Simulation summary

At the PET-OMat-S (machine-learned potential) level, Ge₂Si₇C [R3m] shows a K_0 of 86 GPa.